Calculated properties

We ran LAK + Boltzmann transport on F-covered fcc Ir(111), 7.8 F atoms nm⁻², random deposition followed by annealing (mean over 2 configurations, 102 Å² surface unit cell) (remark: the same calculation in r2SCAN missed its lab check) and found that its diffuseness 1 - p of electron scattering (share of drift momentum lost, 0 if specular) is 0.818 and its added resistivity times thickness per surface of a thick film is 4.84 μΩ cm nm.